DFT results

[rev-vdW-DF2] solid Co(C9H15O2)3 (C9H15O2 has SMILES CCCCC(C(C)=O)=C(C)[O-]), molecular crystal, space group P-1, 2 formula units per primitive cell (remark: this method missed its lab check on differences between like compounds; probably too high, as the crystal has no thermal expansion or disorder; a very soft mode may overstate the entropy and pressure): molar sublimation entropy Δ_subS_m(298 K, 1 bar) = 327 J/(mol K)
[CCSD(T)//ωB97X-D3(BJ)] gaseous SiH2(SiMe3), name: dihydrido(trimethylsilyl)silicon: ionization energy (adiabatic) = 7.11 eV
[HISS] missing oxygen atom in amorphous In-Ga-Zn oxide with In, Ga and Zn in the atomic ratio 3:1:1, 168-atom supercell, sample 2, E_F at the CBM, referenced to ½O2 (remark: a learned potential made the glass; not checked against measurements): E_form (q = +2, most stable site) = 1.88 eV, E_form (q = 0, most stable site) = 3.00 eV
[r²SCAN] interstitial H2 in an amorphous In–Ga–Zn oxide with atomic ratio In:Ga:Zn = 1:2:1, mean over sites beside voids (remark: a learned potential made the glass; not checked against measurements): lowest single-hop E_a (H2 → metal–H + OH, q = 0) = 0.54 eV, minimum E_a for one intersite jump of H2 (q = 0) = 0.96 eV
[B2GP-PLYP-D3(BJ)//ωB97X-D3(BJ)] gas-phase dissociative electron attachment e⁻ + AsH2(OEt) → AsH(OEt) + H⁻ (remark: not checked against measurements): E_th (thermochemical, 0 K) = 2.39 eV
[rev-vdW-DF2] reaction cyclo[C(C)CCHCHCH]* → cyclo[CCCHCHCH]* + C* on Al/Ni-terminated NiAl(110) (remark: not checked against measurements): reaction energy at infinite separation of the adsorbed species = 0.21 eV
[r2SCAN + T-matrix and Boltzmann transport] ZnInGaO4 [R3m], Mg on Ga's site, ordered model, charge -1, no free-carrier scattering, 1e20 defects/cm³ (remark: this method missed its lab check on dopants that give free carriers; the defect's scattering is probably a little low; the real, disordered material conducts heat much less well): average phonon-defect scattering rate at 0.5 THz = 0.0057 ns⁻¹, average phonon-defect scattering rate at 1 THz = 0.082 ns⁻¹, average phonon-defect scattering rate at 1.5 THz = 0.39 ns⁻¹, average phonon-defect scattering rate at 2 THz = 1.1 ns⁻¹, average phonon-defect scattering rate at 3 THz = 14 ns⁻¹, average phonon-defect scattering rate at 4 THz = 11 ns⁻¹
[r²SCAN] quartz (silicon dioxide) [P3221, trigonal], Fe at an interstitial site, spin magnetic moments of 3 and 2 μB in charge states -1 and -2, respectively, metastable in charge state -2: ΔQ (-1/-2) = 11.99 amu^½ Å, maximum displacement of any atom between the q = -1 and q = -2 geometries = 0.80 Å
[PBEsol ΔSCF on r2SCAN geometries] β-silicon nitride [P63/m, hexagonal], native Si interstitial, charge -2, atom: Si with 2 N at 2.21 to 2.54 Å and 4 Si at 2.37 to 2.61 Å, part of the defect (remark: such values missed their lab check; the frozen core may make Si's shifts 10 to 20% too large): Si 2p binding energy shift with respect to the pristine bulk = -4.93 eV
[r2SCAN ΔSCF] amorphous In-Ga-Zn-O (In:Ga:Zn = 10:1:1), O atom (of a hydroxyl; neighbours In at 2.23 Å (which has 6 O), In at 2.35 Å (6 O), In at 2.41 Å (6 O); H at 0.971 Å; 0.97 Å from the defect) at interstitial H (charge +1; as a hydroxyl; nearest metals In at 2.5 Å, In at 2.6 Å, In at 2.6 Å, In at 2.9 Å and In at 3.1 Å) (remark: a learned potential made the glass; without the cell's charged background, about 0.2 eV higher per unit of positive charge): O 1s chemical shift in binding energy, referenced to the average of all O sites in the defect-free film = 1.45 eV
[r2SCAN-D4/SMD//B3LYP-D4] acid hydrolysis of the Si–C bond in Si(OH)3-CH2SiH3 (a cluster model of SiC or SiCO) by H3O⁺ in aqueous solution, no further explicit waters, etchant at 1 mol/L, direct path with no adduct (remark: this method missed its lab check; with so few waters the separated reactants lie too high, so the etchant seems too reactive): ΔG of the reactant complex vs. separated reactants (25 °C) = -10.2 kJ/mol, G(TS1) − G(separated reactants) for H transfer at 25 °C = 103.4 kJ/mol, intermediate Gibbs free energy w.r.t. reactants at infinite separation (unbroken bond, 25 °C) = 71.6 kJ/mol, Gibbs energy of the second transition state relative to the separated reactants (Si-O forms and Si-C breaks, 25 °C) = 84.4 kJ/mol, ΔG of the product complex vs. separated reactants (25 °C) = -33.7 kJ/mol
[rev-vdW-DF2//r2SCAN+rVV10] amorphous Al2O3 with 7.2 OH/nm², reaction O-H* + MoO2Cl2 → O-MoO2Cl* + HCl at a full inhibitor layer of ethanethiol (bound by EtSH + OH* → C2H5S* + H2O; 4.5 per nm²), 1.11 nm² surface unit cell (remark: not checked against measurements; one patch of a glass that a learned potential made; the slab has a lower form): adsorbed-product state energy with respect to the isolated reactants = -0.10 eV
[RPBE//rev-vdW-DF2] Al/Sc-terminated Al3Sc(111) with adsorbed AlH(CH3)Cl (remark: the same calculation in rev-vdW-DF2 missed its lab check on binding energies; some starts fell apart, so it may be short-lived): free energy of adsorption with harmonic vibrational contributions at 200 °C and 10 Pa = 0.30 eV, free energy of adsorption with harmonic vibrational contributions at 300 °C and 10 Pa = 0.56 eV, free energy of adsorption with harmonic vibrational contributions at 400 °C and 10 Pa = 0.82 eV
[ωB97M-V/C-PCM//B3LYP-D4] reaction in water of the HF2⁻ anion with the silicon nitride model compound Si(NH2)2(OH)-N(SiH3)2 to break the Si–N bond, 3 extra explicit H2O, [etchant] = 1 M, associative pathway (remark: this method missed its lab check): ΔG of the reactant complex vs. separated reactants (25 °C) = 27.3 kJ/mol, activation free energy from the separated reactants to the first transition state (Si–F bond formation) at 25 °C = 54.3 kJ/mol, free energy of intermediate 1 (adduct) at 25 °C with respect to the separated reactants = -5.4 kJ/mol, Gibbs free energy of the second intermediate (adduct) relative to the separated reactants at 25 °C = 35.8 kJ/mol, Gibbs free energy change at 25 °C from the isolated reactants to the third transition state (transfer of hydrogen) = 58.8 kJ/mol, G(INT3, adduct) − G(separated reactants) at 25 °C = 52.0 kJ/mol
[transition-state theory on r2SCAN+rVV10] clean GaN (10-10), reaction AlCl3(g) → AlCl2* + Cl* (dissociative adsorption; AlCl2 goes to the N atom and Cl to the Ga atom) at two top atoms that surface each other across a trough (bare Ga and bare N), surface cell area 1.32 nm² (remark: this method missed its lab check on barriers): common logarithm of the rate constant in s⁻¹ for the adsorbed reactant to cross the barrier at 700 °C = 10.9, common logarithm of the rate constant in s⁻¹ for the adsorbed reactant to cross the barrier at 900 °C = 11.1, common logarithm of the rate constant in s⁻¹ for the adsorbed reactant to cross the barrier at 1100 °C = 11.3
[r²SCAN] D022 titanium trialuminide, TiAl3 prototype, Pearson symbol tI8 (remark: not checked against measurements): fraction of the Fermi surface area on open sheets = 71 %, closed hole pockets, proportion of FS area = 29 %
[PBE0-D3(BJ)//ωB97X-D3(BJ)] gas-phase dissociation Ga(NEt2)3 → Ga(NEt2)2 + NEt2 (remark: not checked against measurements): BDE at 0 K = 2.98 eV
[rev-vdW-DF2] solid Ga2(C5H8N3)2(Me)4 (C5H8N3 has SMILES C1CN2CC[N-]C2=N1), molecular crystal, space group P-1, 2 formula units per primitive cell, hypothetical packing copied from the Al analogue, an ordered model of a disordered crystal: average gallium–nitrogen bond length = 1.991 Å, average gallium–carbon bond length = 1.990 Å, closest intermolecular C···H contact = 2.51 Å, closest intermolecular N···H contact = 2.58 Å, minimum intermolecular H–H distance = 2.16 Å, closest intermolecular Ga···C contact = 4.14 Å
[rev-vdW-DF2 on r2SCAN+rVV10 geometries] amorphous Si30B8O72 (borosilicate glass, 4 B : 15 Si), reaction Si-O + H2O → Si-OH + H-O of one molecule with one Si-O bond, one representative site, d(Si–O) = 1.62 Å, ∠Si–O–Si = 136°, attacked Si bound to 4 O, leaving O to 2 Si (remark: the same calculation in r2SCAN+rVV10 missed its lab check on reaction energies; the glass is a bond-switching model): reaction energy ΔE referenced to the isolated molecule and the bare glass, negative if favorable = 0.50 eV
[r²SCAN] cobalt disilicide [Fm-3m, cubic], Si_Co-V_Co pair (remark: not checked against measurements): volume of migration = 3.3 Å3, modulus of the transition state's imaginary vibrational frequency = 2.6 THz
[rev-vdW-DF2 on r2SCAN+rVV10 geometries] hybrid organosilica glass (SiCOH) with CH2 substituted for one in four bridging oxygens (simulation cell Si32C16O48H32), reaction Si-C + HF → Si-F + H-C of one molecule with one Si-C bond, at one 1.87 Å Si–C linkage selected for a low-energy final state, target Si bonded to 2 O and 2 C, leaving C to 2 H and 2 Si, with Si–C–X angles of 107°, 111° and 116° (remark: the same calculation in r2SCAN+rVV10 missed its lab check on reaction energies; the glass is a bond-switching model): reaction energy ΔE referenced to the isolated molecule and the bare glass, negative if favorable = -1.53 eV
[ωB97M-V/C-PCM//B3LYP-D4] the aqueous cleavage of the P-O bond of PO(OH)2-OSi(OH)3 (a cluster model of phosphosilicate glass) by F⁻, 3 further explicit waters, etchant at 1 mol/L, associative path (remark: this method missed its lab check): largest free energy barrier at 25 °C measured from the reactants or any preceding minimum = 110.4 kJ/mol, log₁₀(k_TST/s⁻¹) per bond (25 °C, [etchant] = 1 M) = -6.6
[RPBE//rev-vdW-DF2] CH3F* → CH3* + F* on the Si-terminated NbSi2(10-12) surface (remark: a structure isn't fully relaxed): transition-state energy relative to the gas-phase reactant = 0.95 eV
[r2SCAN+rVV10] Ru(0001), with a full layer of H in fcc hollows, H2 adsorbed, 1.01 nm² cell (remark: not checked against measurements): adsorption energy for molecular (undissociated) adsorption, negative if favorable = -0.04 eV
[r2SCAN+rVV10] unsupported (-111) nanosheet comprising 5 cationic layers of m-Hf0.5Zr0.5O2 (P21/c), Hf/Zr alternating plane by plane, 1×2 in-plane cell, unpassivated (remark: the same calculation in HSE06 missed its lab check; the k-mesh can miss a band edge): bulk-referenced ionization potential (average of the two surfaces) = 7.21 eV
[HSE06] 2H-molybdenum diselenide [P63/mmc, hexagonal], Re substituting for Mo: ZPL position for hole capture by a center of charge 0 = 0.94 eV, relaxation energy E_rel (hole capture, initial charge 0) = 0.20 eV, average vibrational quantum for hole capture by a center of charge 0 = 20 meV, lower bound on the Huang–Rhys factor S for hole capture in charge state 0 = 9.9, classical activation energy for non-radiative capture of a hole by the defect with charge 0 = 0.71 eV, vertical emission energy for radiative hole capture by the 0 state = 0.75 eV
[CCSD(T)//ωB97X-D3(BJ)] gaseous WCl, name: tungsten monochloride (remark: not checked against measurements; includes a large, rough spin-orbit shift): ionization energy without geometry relaxation = 8.07 eV, ionization energy (adiabatic) = 7.91 eV, vertical electron affinity = 1.62 eV, EA_ad = 1.67 eV, vertical electron detachment energy of the anion = 1.73 eV
[r2SCAN+rVV10] clean (110) surface of molybdenum, Mo(CO)6 adsorbed on a full inhibitor layer of butanoic acid (bound by nPrCOOH → C4H7O* + O* + ½ H2; 3.9 per nm²), less one molecule per cell,, 1.54 nm² surface unit cell (remark: not checked against measurements; it binds more strongly between the inhibitors): adsorption energy for molecular (undissociated) adsorption, negative if favorable = -0.93 eV
[ωB97M-V//ωB97X-D3(BJ)] gas-phase dissociative ionization e⁻ + GeH3(NHtBu) → GeH2(NHtBu) + H⁺ + 2 e⁻ (remark: not checked against measurements): E_th (thermochemical, 0 K) = 16.82 eV
[optB88-vdW//rev-vdW-DF2] AlCpCl adsorbed on Al/Co-terminated CoAl(110) (remark: the same calculation in rev-vdW-DF2 missed its lab check): formation energy referenced to solid Al and gas-phase CH4, HCl and H2 = 1.88 eV
[harmonic transition-state theory on rev-vdW-DF2] reaction Al(C2H5)(Cp)* → Al(Cp)* + C2H5* on Al-terminated θ-CuAl2(001) (remark: this method missed its lab check on barriers; the path may not begin at the reactant's pose): log10 of the reverse rate constant in s⁻¹ at 300 °C, per site at unit coverages = 7.2
[PBEsol] the Σ3 (33-1)/(1 1 13)[1-10] asymmetric tilt grain boundary in fcc Cu (remark: not checked against measurements): separation work = 3.26 J/m²